{"formula": "tetragonal WSi2", "sg": "I4/mmm", "case": "Al substituting for Si, 1 in 18", "xc": "r2SCAN", "remark": "doubtful: it includes the strain energy of another functional's geometry", "energy of substitution [eV]": 0.0}
{"formula": "tetragonal NbGeSb", "sg": "P4/nmm", "case": "Bi atom occupying a Sb lattice site, 1 in 8", "xc": "PBE", "remark": "doubtful: it includes the strain energy of another functional's geometry", "energy of substitution [eV]": 0.7}
{"formula": "trigonal WMoSe2Te2", "sg": "P3m1", "case": "vanadium atom occupying a W lattice site, 1 in 4", "xc": "r2SCAN", "remark": "doubtful: it includes the strain energy of another functional's geometry", "energy of substitution [eV]": -0.6}
{"formula": "trigonal Mg3O2Se", "sg": "P-3m1", "case": "F atom occupying an O lattice site, 1 in 8", "xc": "PBE", "energy of substitution [eV]": 1.2}
{"formula": "monoclinic HfPtS2Se2", "sg": "Pm", "case": "P atom occupying a Se lattice site (next to 2 Hf and 1 Pt), 1 in 8", "xc": "PBE", "remark": "doubtful: it includes the strain energy of another functional's geometry", "energy of substitution [eV]": 1.6}
{"formula": "trigonal WMo3Se2Te6", "sg": "P3m1", "case": "Bi atom occupying a Mo lattice site (site 1 of 3), 1 in 9", "xc": "LDA", "remark": "doubtful: it includes the strain energy of another functional's geometry", "energy of substitution [eV]": 3.4}
{"formula": "hexagonal WMoS2Se2", "sg": "P-6m2", "case": "Te atom occupying a Se lattice site, 1 in 8", "xc": "r²SCAN+D3(BJ)", "energy of substitution [eV]": 1.0}
{"formula": "NbNiAl2", "sg": "I-4m2", "case": "Hg substituting for Al (site 1 of 2), 1 in 18", "xc": "PET-OMat-S (machine-learned potential)", "energy of substitution [eV]": 1.7}
{"formula": "hexagonal Ti3C2Si", "sg": "P63/mmc", "case": "Ge atom occupying a Si lattice site, 1 in 8", "xc": "PBE", "energy of substitution [eV]": -0.1}
{"formula": "GaAl2N3", "sg": "P3m1", "case": "Cd substituting for Ga, 1 in 4", "xc": "PBEsol", "energy of substitution [eV]": 4.0}
{"formula": "Li4Ag2ZnGe", "sg": "R3m", "case": "Al substituting for Ge, 1 in 4", "xc": "PET-MAD-S 1.6 (machine-learned potential)", "energy of substitution [eV]": 0.4}
{"formula": "triclinic BiSb3Te6", "sg": "P1", "case": "As atom occupying a Te lattice site (site 3 of 6), 1 in 18", "xc": "r²SCAN+rVV10", "remark": "doubtful: it includes the strain energy of another functional's geometry", "energy of substitution [eV]": 0.9}
{"formula": "rhombohedral SnSi9", "sg": "R3m", "case": "Sb atom occupying a Sn lattice site, 1 in 4", "xc": "MACE-MPA-0 (machine-learned potential)", "energy of substitution [eV]": 0.2}
{"formula": "monoclinic TiMoAl6", "sg": "C2/m", "case": "vanadium atom occupying a Mo lattice site, 1 in 6", "xc": "r²SCAN+rVV10", "remark": "doubtful: it includes the strain energy of another functional's geometry", "energy of substitution [eV]": 0.1}
{"formula": "rhombohedral CaSnF6", "sg": "R-3", "case": "In atom occupying a Sn lattice site, 1 in 4", "xc": "revPBE", "remark": "doubtful: it includes the strain energy of another functional's geometry", "energy of substitution [eV]": 3.0}
{"formula": "Nb2CP MAX phase", "case": "Ta atom occupying a Nb lattice site, 1 in 16", "xc": "PET-OMAD-S (machine-learned potential)", "energy of substitution [eV]": 0.0}
{"formula": "tetragonal CSi7", "sg": "P-4m2", "case": "N atom occupying a C lattice site, 1 in 4", "xc": "LAK", "remark": "doubtful: it includes the strain energy of another functional's geometry", "energy of substitution [eV]": -0.1}
{"formula": "rhombohedral TaNb2N3", "sg": "R32", "case": "B atom occupying a N lattice site, under -1% of biaxial strain in the (0001) plane, 1 in 12", "xc": "PBEsol", "remark": "doubtful", "energy of substitution [eV]": 3.3}
{"formula": "monoclinic B6N3AsP2", "sg": "Cm", "case": "Sn atom occupying a P lattice site (site 2 of 2), 1 in 4", "xc": "PBEsol", "energy of substitution [eV]": 4.9}
{"formula": "tetragonal HfGeO4", "sg": "I41/a", "case": "F atom occupying an O lattice site, 1 in 16", "xc": "PBE", "remark": "doubtful: it includes the strain energy of another functional's geometry", "energy of substitution [eV]": 0.9}
{"formula": "cotunnite PbF2", "case": "Bi atom occupying a Pb lattice site, 1 in 8", "xc": "LDA", "remark": "doubtful: it includes the strain energy of another functional's geometry", "energy of substitution [eV]": 2.5}
{"formula": "cubic HfZrMo4", "sg": "F-43m", "case": "vanadium atom occupying a Zr lattice site, 1 in 4", "xc": "PET-OMAD-S (machine-learned potential)", "energy of substitution [eV]": 1.5}
{"formula": "Ta5Si3", "sg": "Fmmm", "case": "Ge substituting for Si (10-fold site), 1 in 12", "xc": "optB88-vdW", "remark": "doubtful: it includes the strain energy of another functional's geometry", "energy of substitution [eV]": 0.5}
{"formula": "rhombohedral GeSiCSn", "sg": "R3m", "case": "Bi atom occupying a Ge lattice site (3-fold site), 1 in 8", "xc": "PET-MAD-S 1.6 (machine-learned potential)", "energy of substitution [eV]": 1.9}
{"formula": "rutile GeO2", "sg": "P42/mnm", "case": "Ga substituting for Ge, 1 in 8", "xc": "PBEsol", "energy of substitution [eV]": 1.3}
{"formula": "hexagonal VPBr", "sg": "P63mc", "case": "Cl atom occupying a Br lattice site, 1 in 8", "xc": "PET-OMat-S (machine-learned potential)", "remark": "doubtful: it includes the strain energy of another functional's geometry", "energy of substitution [eV]": -0.6}
{"formula": "NiCo2S4", "sg": "I41/amd", "case": "Pb substituting for Co, 1 in 8", "xc": "LDA", "remark": "doubtful: it includes the strain energy of another functional's geometry", "energy of substitution [eV]": 3.1}
{"formula": "Ge3N4", "sg": "P31c", "case": "S substituting for N (site 3 of 4), 1 in 16", "xc": "PET-OMat-S (machine-learned potential)", "energy of substitution [eV]": 2.1}
{"formula": "fluorite-type AuIn2", "case": "Pt atom occupying an Au lattice site, 1 in 8", "xc": "PBE", "remark": "doubtful", "energy of substitution [eV]": -0.6}
{"formula": "rhombohedral TiSiC2", "sg": "R3m", "case": "Hf atom occupying a Ti lattice site, under -1% of biaxial strain in the (0001) plane (on the ordered crystal's own axes), 1 in 16", "xc": "MACE-MPA-0 (machine-learned potential)", "energy of substitution [eV]": 0.4}
{"formula": "orthorhombic Si4C3Ge", "sg": "Amm2", "case": "P atom occupying a Ge lattice site, 1 in 4", "xc": "PET-MAD-S 1.6 (machine-learned potential)", "energy of substitution [eV]": -1.9}
{"formula": "Cu", "sg": "Fm-3m", "case": "Nb substituting for Cu, 1 in 27", "xc": "vdW-DF", "remark": "doubtful: it includes the strain energy of another functional's geometry", "energy of substitution [eV]": 1.4}